Computed values

[SG4] HfZrAsP (space group P-6m2), S substituting for P, 1 in 8: average DOS within approximately ±0.4 eV of the Fermi level = 0.280 states/eV per atom
[HSE06 hybrid DFT] ScVO4 (space group P2/c), neutral V-on-Sc antisite, 48-atom cell: average outward breathing displacement of the defect's nearest neighbours = 0.007 Å, largest host-atom relaxation distance = 0.374 Å
[WC] CaCsHF₂ (space group P4/mmm, #123), Bi substitutional on Ca, 1 of 6 replaced (remark: doubtful: it includes the strain energy of another functional's geometry): energy of substitution = 6.2 eV
[DFT (PBEsol)] Rh₆LaGe₄ (space group P6̄m2, #187), Si substitutional on Ge (9-fold site), 8.33% Si-doped: average DOS within approximately ±0.4 eV of the Fermi level = 0.411 states/eV per atom
[HSE06 hybrid DFT] ordered In₀.₂₅Ga₀.₂₅Al₀.₅P (space group Amm2, #38): calculated max. energy gap near E_F = 2.156 eV, calculated HOMO-LUMO energy gap ΔE_HL = 2.156 eV
[rVV10] ScSb5Se6Te3 (space group Cm): electron effective mass m* = 0.23 m_0
[SG4] Cd7S4Se3 (space group R3), Ga substituting for Cd (site 3 of 3), 1 in 14: calculated HOMO-LUMO energy gap ΔE_HL = 0.000 eV
[optB88-vdW] alpha-ZrSi (space group Pnma): average DOS within approximately ±0.4 eV of the Fermi level = 0.321 states/eV per atom